First-principles data

Task: estimate the r²SCAN result for tetragonal Sr₂MgAl intermetallic (space group P4mm).
Answer: average volume per atom 34.9 A^3/atom

Q: What does r2SCAN-L give for hexagonal Pt₅Al intermetallic (space group P-62m)?
A: The average volume per atom is 15.4 A^3/atom.

Q: What does GGA-PBEsol give for orthorhombic yttrium scandium indium nitride (Y₂ScInN₄) (space group Cmmm) (+2.4% (001) biaxial strain)?
A: The average volume per atom is 13.7 A^3/atom.

Task: estimate the PET-OMAD-S (machine-learned potential) result for ZrTiGe2O8 (space group Immm).
Answer: average volume per atom 10.5 A^3/atom

Task: estimate the r²SCAN result for orthorhombic TaPt intermetallic (space group Cmcm).
Answer: average volume per atom 16.6 A^3/atom

Q: What does DFT-LDA give for tetragonal lanthanum fluoride selenide?
A: The average volume per atom is 19.4 A^3/atom.

Q: What does HSE06+D3 give for ZrN2O6F2 (space group P-3m1)?
A: The average volume per atom is 12.1 A^3/atom.

Task: estimate the r²SCAN result for hexagonal Zr₆NiGa₂ intermetallic (space group P-62m).
Answer: average volume per atom 20.0 A^3/atom